Computed values

formula & space group & case & functional & remark & result \\
\hline
tetragonal AgCu8 & #139 & under biaxial strain of +0.8% in the (001) plane & r2SCAN & without LO-TO splitting & highest Γ-point phonon frequency 251 1/cm \\
orthorhombic cobalt monoboride (CoB) & #62 & under biaxial strain of -0.8% in the (001) plane & r2SCAN & - & longest B–neighbour distance in the first coordination sphere 2.111 angstrom; lattice strain Δd/d0 of the (001) planes 0.676 % \\
rhombohedral Sc2CF2 & #166 & under biaxial strain of +0.75% in the (0001) plane & rVV10 & - & total energy per atom referenced to zero strain 1.344 meV/atom; half-trace of the in-plane stress tensor (compression negative) 2.143 GPa \\
SrMgO2 & P4/mmm & - & MACE-MPA-0 (machine-learned potential) & - & bulk modulus B 102 GPa \\
cubic Zn2Sc6O & #225 & - & PBEsol & - & lowest zone-centre optic mode frequency (negative when imaginary) -65.47 1/cm \\
tetragonal LuAgOSe & #129 & - & HSE03 & - & calculated direct gap Eg,dir 1.615 eV \\
Hf2Sn3S10 & P-3m1 & - & optPBE-vdW & - & average electron effective mass 0.51 m_0 \\
tetragonal PdNiSi & #129 & at the lattice parameters of PdNiGe & PBEsol & - & N(E) within ~0.2 eV of EF 0.155 states/eV per atom; isotropically averaged Drude plasma energy 3.401 eV; in-plane Drude plasma frequency 3.488 eV; c-axis unscreened plasma energy 3.220 eV; product of resistivity and electron mean free path, averaged over directions 27.39 10⁻¹⁶ Ω m²; ρ0λ within the basal plane 25.50 10⁻¹⁶ Ω m² \\